H_int in a-InGaSnZnO, In:Ga:Sn:Zn = 2:1:1:2, 145-atom sample no. 3, Fermi level at the conduction band minimum, against ½H2 | HISS (remark: a learned potential made the glass; not checked against measurements) | formation energy at the most stable site in charge state +1 -0.69 eV | formation energy at the most stable site in charge state -1 (hydride only at charge -1) 0.08 eV
interstitial H in amorphous In-Ga-Zn oxide (In:Ga:Zn = 2:1:3), 162-atom sample no. 1, Fermi level at the conduction band minimum, against ½H2 | DD-PBE0 (remark: a learned potential made the glass; not checked against measurements; includes a lasting rearrangement of the glass) | formation energy E_f at the most favorable site for OH with two neighboring trapped electrons at charge -1 0.09 eV
H interstitial in amorphous In-Sn-O (In:Sn = 9:1), 153-atom sample no. 6, Fermi level at the conduction band minimum, against ½H2 | DD-PBE0 (remark: a learned potential made the glass; not checked against measurements; includes a lasting rearrangement of the glass) | formation energy E_f at the most favorable site for OH with two neighboring trapped electrons at charge -1 0.01 eV
interstitial H in amorphous SnO2, 156-atom sample no. 1, Fermi level at the conduction band minimum, against ½H2 | r2SCAN (remark: a learned potential made the glass; not checked against measurements) | formation energy at the most stable site in charge state +1 -1.96 eV | formation energy at the most stable site in charge state -1 (hydride only at charge -1) 1.07 eV
interstitial H in amorphous In-W-Zn oxide (In:W:Zn = 3:1:2), 155-atom sample no. 2, Fermi level at the conduction band minimum, against ½H2 | r2SCAN (remark: a learned potential made the glass; not checked against measurements) | formation energy at the most stable site in charge state +1 -0.66 eV | formation energy at the most stable site in charge state -1 (hydride only at charge -1) 0.20 eV
interstitial H in amorphous In-W oxide (In:W = 14:1), 156-atom sample no. 4, Fermi level at the conduction band minimum, against ½H2 | HISS (remark: a learned potential made the glass; not checked against measurements; includes a lasting rearrangement of the glass) | formation energy E_f at the most favorable site for OH with two neighboring trapped electrons at charge -1 -0.43 eV
H interstitial in amorphous In-Mg-O (In:Mg = 5:1), 145-atom sample no. 2, Fermi level at the conduction band minimum, against ½H2 | DD-PBE0 (remark: a learned potential made the glass; not checked against measurements; includes a lasting rearrangement of the glass) | formation energy E_f at the most favorable site for OH with two neighboring trapped electrons at charge -1 -0.25 eV
H interstitial in amorphous In-W-O (In:W = 5:1), 165-atom sample no. 4, Fermi level at the conduction band minimum, against ½H2 | HSE06 (remark: a learned potential made the glass; not checked against measurements) | formation energy at the most stable site in charge state +1 -1.01 eV | formation energy at the most stable site in charge state -1 (hydride only at charge -1) 0.51 eV
interstitial hydrogen in amorphous indium tin zinc oxide (In:Sn:Zn = 1:1:1), 150-atom sample no. 6, Fermi level at the conduction band minimum, against ½H2 | HSE06 (remark: a learned potential made the glass; not checked against measurements) | formation energy at the most stable site in charge state +1 -1.43 eV | formation energy at the most stable site in charge state -1 (hydride only at charge -1) 1.32 eV | formation energy E_f at the most favorable site for OH with two neighboring trapped electrons at charge -1 0.30 eV
H interstitial in amorphous In-Si-O (In:Si = 14:1), 152-atom sample no. 3, Fermi level at the conduction band minimum, against ½H2 | r2SCAN (remark: a learned potential made the glass; not checked against measurements; the trap may ionise in a larger cell; includes a lasting rearrangement of the glass) | formation energy E_f at the most favorable site for OH with two neighboring trapped electrons at charge -1 0.34 eV
interstitial hydrogen in amorphous indium tin zinc oxide (In:Sn:Zn = 3:1:2), 145-atom sample no. 2, Fermi level at the conduction band minimum, against ½H2 | r2SCAN (remark: a learned potential made the glass; not checked against measurements) | formation energy at the most stable site in charge state +1 -1.49 eV | formation energy at the most stable site in charge state -1 (hydride only at charge -1) 1.12 eV
H interstitial in amorphous In-Hf-O (In:Hf = 5:1), 155-atom sample no. 2, Fermi level at the conduction band minimum, against ½H2 | DD-PBE0 (remark: a learned potential made the glass; not checked against measurements) | formation energy at the most stable site in charge state +1 -0.64 eV | formation energy at the most stable site in charge state -1 (hydride only at charge -1) 0.70 eV | formation energy E_f at the most favorable site for OH with two neighboring trapped electrons at charge -1 0.30 eV
interstitial H in amorphous Sn-Zn oxide (Sn:Zn = 1:1), 155-atom sample no. 3, Fermi level at the conduction band minimum, against ½H2 | HSE06 (relaxed in HSE06) (remark: a learned potential made the glass; not checked against measurements) | formation energy at the most stable site in charge state +1 -1.09 eV | formation energy at the most stable site in charge state -1 (hydride only at charge -1) 1.01 eV
interstitial H in amorphous In-Si-Zn oxide (In:Si:Zn = 3:1:2), 145-atom sample no. 2, Fermi level at the conduction band minimum, against ½H2 | HISS (remark: a learned potential made the glass; not checked against measurements; includes a lasting rearrangement of the glass) | formation energy E_f at the most favorable site for OH with two neighboring trapped electrons at charge -1 -0.34 eV